[DFT-r2SCAN] ScTiCu4ZnGa (space group P4/mmm): interband part of Im ε(ω) at a photon energy of 3 eV = 11, interband part of Im ε(ω) at a photon energy of 5 eV = 14
[DFT-r2SCAN] LaMg4 (space group I4/m, tetragonal): interband part of Im ε(ω) at a photon energy of 0.5 eV = 57, interband part of Im ε(ω) at a photon energy of 0.75 eV = 67, interband part of Im ε(ω) at a photon energy of 1 eV = 61, interband part of Im ε(ω) at a photon energy of 1.25 eV = 35, interband part of Im ε(ω) at a photon energy of 1.5 eV = 31, interband part of Im ε(ω) at a photon energy of 2 eV = 23
[DFT-r2SCAN] CaPd3P2 (space group C2/m, monoclinic): interband part of Im ε(ω) at a photon energy of 3 eV = 7.9, interband part of Im ε(ω) at a photon energy of 5 eV = 5.9
[DFT-r2SCAN] ScPuSe2 (space group R-3m, rhombohedral): interband part of Im ε(ω) at a photon energy of 0.5 eV = 19, interband part of Im ε(ω) at a photon energy of 0.75 eV = 21, interband part of Im ε(ω) at a photon energy of 1 eV = 26, interband part of Im ε(ω) at a photon energy of 1.25 eV = 25, interband part of Im ε(ω) at a photon energy of 1.5 eV = 17, interband part of Im ε(ω) at a photon energy of 2 eV = 7.5
[r2SCAN+rVV10] Ba3WN3 (space group P63/m, hexagonal): interband part of Im ε(ω) at a photon energy of 3 eV = 4.5, interband part of Im ε(ω) at a photon energy of 5 eV = 5.7
[DFT-r2SCAN] Sr2Ni4Ga3 (space group Cmce): interband part of Im ε(ω) at a photon energy of 0.5 eV = 86, interband part of Im ε(ω) at a photon energy of 0.75 eV = 56, interband part of Im ε(ω) at a photon energy of 1 eV = 34, interband part of Im ε(ω) at a photon energy of 1.25 eV = 26, interband part of Im ε(ω) at a photon energy of 1.5 eV = 23, interband part of Im ε(ω) at a photon energy of 2 eV = 16
[DFT-r2SCAN] IrPd3Sn4 (space group Pm, monoclinic): interband part of Im ε(ω) at a photon energy of 3 eV = 14, interband part of Im ε(ω) at a photon energy of 5 eV = 9.1
[DFT-r2SCAN] NaPt3B (space group P6/mmm, hexagonal): interband part of Im ε(ω) at a photon energy of 3 eV = 10, interband part of Im ε(ω) at a photon energy of 5 eV = 4.7
[DFT-r2SCAN] PaIrAl5 (space group P4/mmm, tetragonal): interband part of Im ε(ω) at a photon energy of 3 eV = 11, interband part of Im ε(ω) at a photon energy of 5 eV = 11
[DFT-r2SCAN] CaAuSi (space group P63/mmc, hexagonal): interband part of Im ε(ω) at a photon energy of 3 eV = 3.5, interband part of Im ε(ω) at a photon energy of 5 eV = 7.6
[DFT-r2SCAN] Ti3Ni2Ir2 (space group C2/m): interband part of Im ε(ω) at a photon energy of 3 eV = 25, interband part of Im ε(ω) at a photon energy of 5 eV = 11
[DFT-r2SCAN] ZrNb4Ru5 (space group P4/mmm, tetragonal): interband part of Im ε(ω) at a photon energy of 0.5 eV = 96, interband part of Im ε(ω) at a photon energy of 0.75 eV = 49, interband part of Im ε(ω) at a photon energy of 1 eV = 29, interband part of Im ε(ω) at a photon energy of 1.25 eV = 22, interband part of Im ε(ω) at a photon energy of 1.5 eV = 20, interband part of Im ε(ω) at a photon energy of 2 eV = 23
[DFT-r2SCAN] Co5Ni (space group P-62m): interband part of Im ε(ω) at a photon energy of 3 eV = 14, interband part of Im ε(ω) at a photon energy of 5 eV = 4.2
[DFT-r2SCAN] CsRbAlF6 (space group P3m1): interband part of Im ε(ω) at a photon energy of 0.5 eV = 8.1, interband part of Im ε(ω) at a photon energy of 0.75 eV = 4.4, interband part of Im ε(ω) at a photon energy of 1 eV = 0.41, interband part of Im ε(ω) at a photon energy of 1.25 eV = 0.06, interband part of Im ε(ω) at a photon energy of 1.5 eV = 0.16, interband part of Im ε(ω) at a photon energy of 2 eV = 0.03
[DFT-r2SCAN] Mg5Ag6Sn (space group Cmmm, orthorhombic): interband part of Im ε(ω) at a photon energy of 3 eV = 8.0, interband part of Im ε(ω) at a photon energy of 5 eV = 2.0
[DFT-r2SCAN] Y2Ga7 (space group P-3m1, trigonal): interband part of Im ε(ω) at a photon energy of 0.5 eV = 106, interband part of Im ε(ω) at a photon energy of 0.75 eV = 77, interband part of Im ε(ω) at a photon energy of 1 eV = 55, interband part of Im ε(ω) at a photon energy of 1.25 eV = 50, interband part of Im ε(ω) at a photon energy of 1.5 eV = 37, interband part of Im ε(ω) at a photon energy of 2 eV = 30